According to PBE, CrMn3O8 (C2/m) (ε = +1.6% along [001], all other strain components zero) has a density of states within about 0.4 eV of the Fermi level of 0.298 states/eV per atom, a spin polarisation near the Fermi level of -45.16 %, a largest spin moment on one atom of 2.548 μB, an energy relative to the unstrained cell of 1.831 meV/atom and a uniaxial stress, positive in tension of 4.428 GPa.
According to LDA+U, TiSi2O6 (C2) has a hole mass (harmonic mean over directions) of 2.634 m_e.